Within r2SCAN+rVV10, rhombohedral Sc₃Te₄ (No. 160) (remark: metallic, and in good metals electrons carry most of the heat) is found to have a bulk over shear modulus of 1.92, a longitudinal sound speed of 3.31 km/s, a transverse sound speed of 1.84 km/s, a mean sound speed of 2.04 km/s, a Debye temperature of 199 K and a minimum lattice thermal conductivity of 0.41 W/(m K).

monoclinic Y₅Zr (No. 8) was studied in DFT (r2SCAN), where its shear modulus equals 29.6 GPa, its Young's modulus equals 73.2 GPa, its Poisson ratio equals 0.24, its density equals 4.71 g/cm³, its hydrostatic bulk modulus equals 46.0 GPa and its universal anisotropy index equals 0.06.

Within r2SCAN+rVV10, LaCeI5 (P21/m) is found to have an other spins edge below the valence band top of 2.16 eV and an other spins edge above the conduction band bottom of 0.12 eV.

orthorhombic TiSnO₄ (No. 65) was studied in DFT (r2SCAN), where its electron density of states mass equals 0.76 m_e, its effective density of conduction states at 300 K equals 1.6e+19 per cm³, its distance to the next conduction band equals 1.01 eV, its hole mass equals 1.7 m_e, its hole density of states mass equals 1.7 m_e and its effective density of valence states at 300 K equals 5.5e+19 per cm³.

Within r2SCAN+rVV10, tetragonal C₅H₁₂N₈O₈ (No. 82) is found to have a gap slope with pressure of -68.8 meV/GPa, a calculated gap slope with log volume of 1.36 eV, a calculated least direct gap slope with log volume of 1.04 eV and a hydrostatic bulk modulus of 19.8 GPa.

orthorhombic Cs₂Pd₃Se₄ (No. 69) was studied in r2SCAN+rVV10 shifted to the HSE06 gap, where its refractive index at 589 nm (along a) equals 3.04, its refractive index at 589 nm (along b) equals 3.11 and its refractive index at 589 nm (along c) equals 3.74.

orthorhombic YCrSe₃ (No. 62) was studied in DFT (r2SCAN), where its electrons per atom (filled shells, Y 4d) equals 1.8, its electrons per atom (filled shells, Cr 3d) equals 4.8, its band centre from the valence band top (filled shells, Cr 3d) equals -2.61 eV, its electrons per atom (filled shells, Se 4p) equals 4.7 and its band centre from the valence band top (filled shells, Se 4p) equals -3.34 eV.

trigonal SnVCl₆ (No. 163) was studied in r2SCAN+U+rVV10, where its hole mass (in the ab plane) equals 12 m_e and its hole mass (along c) equals 29 m_e.

C14H22I2N2O4PtS2 (P-1) was studied in r2SCAN+rVV10, where its formation energy equals -0.25 eV per atom.

CrPt6Ga (P4/mmm) was studied in DFT (r2SCAN), where its absorption of a small sphere in water (400 to 700 nm) equals 11 μm²/μm³ and its absorption of a small sphere in water (700 to 1350 nm) equals 4.3 μm²/μm³.

Within DFT (r2SCAN), monoclinic Ba₂Pd₆SnSi (No. 12) is found to have a colour CIELAB (L*) of 77, a colour CIELAB (a*) of -1, a colour CIELAB (b*) of 0.00 and a colour CIELAB (C*) of 1.

Within DFT (r2SCAN), monoclinic Sr₂NiSi₂ (No. 12) is found to have an elastic constant (C11) of 53.9 GPa, an elastic constant (C12) of 29.4 GPa, an elastic constant (C13) of 36.6 GPa, an elastic constant (C22) of 90.3 GPa, an elastic constant (C23) of 34.9 GPa and an elastic constant (C33) of 102 GPa.